When C11b tungsten disilicide (+2% biaxial strain in the (001) plane) is calculated with PBEsol, the density of states within about 0.4 eV of the Fermi level is 0.127 states/eV per atom. When Bi2Sb4Se6Te3 (C2/m) is calculated with LDA (remark: without LO-TO splitting), the top optical phonon is 185 cm-1. We ran PBE0@PBE on monoclinic HfSnS4(010) surface (Pc) (6.3 Å thin film) and found that its calculated smallest direct gap is 2.333 eV. We ran PBEsol on orthorhombic MgZnSiS4 (Imma) and found that its bulk modulus is 80 GPa. We ran PBEsol on orthorhombic GaAl2P3 (Imm2) and found that its volume is 20.4 Å³/atom. When monoclinic Ge2Sc2Te5 (Cm) is calculated with PBE, the volume is 29.5 Å³/atom. When the neutral Se vacancy (V_Se) (next to 3 W) in hexagonal WMoSe4 (P-6m2) (supercell size: 24 atoms, reference: pure elements) is calculated with r2SCAN (remark: doubtful: it includes the strain energy of another functional's geometry), the defect formation energy is 3.38 eV. We ran Stillinger-Weber (force field) on monoclinic Cd6Se3Te2S (Cm) and found that its bulk modulus is 50 GPa. When tetragonal Ga4AlPAs4(100) surface (I-4m2) (8.0 Å thin film) is calculated with LDA (remark: doubtful: it includes the strain energy of another functional's geometry), the surface energy is 0.84 J/m2. When Pd incorporated on the Li sublattice (Pd_Li) in tetragonal lithium hydroxide (P4/nmm) (-1% biaxial strain in the (001) plane, 1/8 doping) is calculated with HSE06, the calculated gap between filled and empty levels is 2.575 eV, the net spin moment of the cell is 1 μB and the largest spin moment on one atom is 0.761 μB. When In2Ga3PAs4 (I-4m2) is calculated with PBEsol, the lattice constant a is 4.093 Å and the lattice constant c is 29.00 Å. When trigonal Sn2GeSeTe2(11-20) surface (P3m1) (6.4 Å thin film) is calculated with SCAN, the electron affinity is 4.23 eV.